First-principles data

Ba4Si2SeS7 in P1, No. 1 by PBEsol+D3(BJ) (remark: doubtful: it includes the strain energy of another functional's geometry) -> enthalpy of formation -1.86 eV atom⁻¹
CuPtO3 in R-3 by vdW-DF2 -> electronic DOS in a window of about ±0.2 eV centered on the Fermi energy 0.786 states/eV per atom
cubic gallium mononitride, (110) in-plane biaxial strain of -3% by r²SCAN+D3(BJ) -> theoretical direct gap E_g,dir 2.259 eV; vs observed: unstrained GaN (cubic, F-43m): band gap 3.3 eV
Zr8AgAuIn2 in C2/m, +3% biaxial strain in the (001) plane by PBEsol -> theoretical E_gap 0.00 eV
TiSi3C4 in P3m1, No. 156 by GFN1-xTB (tight binding) -> V/N 11.3 A^3/atom
Rb2NaZnF6 in Fm-3m, No. 225 by PBEsol -> lowest zone-center optical phonon frequency (negative if imaginary) 80.80 cm-1
CdTlAsSe in R3m, No. 160 by PET-OMat-S+D3(BJ) (machine-learned potential) -> enthalpy of formation -0.15 eV atom⁻¹
CsRbThGeS4 in P2/m, No. 10 by mBEEF -> theoretical E_gap 2.41 eV
Zr4Ta4Si3Ge in Amm2 by r²SCAN+D3(BJ)-ATM -> V/N 18.1 A^3/atom
ZrTa2Mo in P4/mmm, No. 123 by vdW-DF3-opt1 -> theoretical E_gap 0.00 eV
MgCdZnO3 in P3m1 by PBEsol -> VRH shear modulus G 28.03 GPa, aggregate Young's modulus Y (VRH) 77.97 GPa, elastic tensor component C11 162.6 GPa, elastic tensor component C12 90.31 GPa, elastic tensor component C13 88.08 GPa
Cs2HfSe3 in Cmcm, No. 63 by r2SCAN (remark: doubtful) -> hole effective mass (harmonic mean over directions) 0.541 m_0
CaYPt4In2 in P-6m2, No. 187 by optB88-vdW -> electronic DOS in a window of about ±0.2 eV centered on the Fermi energy 0.387 states/eV per atom
LuRu2RhB2 in Cmmm by PET-OMat-S (machine-learned potential) -> lowest zone-center optical phonon frequency (negative if imaginary) 47.55 cm-1
Ge3Si in R3m, No. 160 by rMS-RPBEl -> theoretical E_gap 0.56 eV
GeSi2 in P-3m1, +1.5% biaxial strain in the (0001) plane by r2SCAN (remark: without LO-TO splitting) -> ω_max(Γ) 479 cm-1
Hf3ZrN4Se2 in Cm, No. 8 by r2SCAN -> theoretical E_gap 0.86 eV
Ca3Cd2Cu2As4 in P-3m1, No. 164 by PBEsol -> V/N 21.0 A^3/atom
HfTiAg2 in P4mm, No. 99 by MACE-MPA-0 (machine-learned potential) -> enthalpy of formation -0.09 eV atom⁻¹
Mo2Co in I4/mcm, No. 140 by PBEsol -> electronic DOS in a window of about ±0.2 eV centered on the Fermi energy 1.066 states/eV per atom, VRH shear modulus G 119.2 GPa, aggregate Young's modulus Y (VRH) 313.8 GPa, elastic tensor component C11 428.8 GPa, elastic tensor component C12 229.2 GPa, elastic tensor component C13 194.9 GPa
NiPtAg2O4 in P2/m, +3% uniaxial strain along [010], other dimensions held by PET-OMat-S (machine-learned potential) -> elastic strain energy 7.079 meV per atom, applied uniaxial stress (σ > 0 for tension) 5.393 GPa
Ge8SiC in Imm2 by HSE06 -> V/N 20.1 A^3/atom
KNiF2Cl2 in P4/mmm by r²SCAN-L -> V/N 18.4 A^3/atom
RuAg in P3m1, on the lattice of RuIr by PBEsol -> electronic DOS in a window of about ±0.2 eV centered on the Fermi energy 0.946 states/eV per atom, directionally averaged bare plasma frequency 5.668 eV, unscreened plasma energy in the basal plane 6.340 eV, ħω_p,c 4.001 eV, direction-averaged ρλ 7.050 10⁻¹⁶ Ω m², ρλ figure of merit for basal-plane transport 5.597 10⁻¹⁶ Ω m²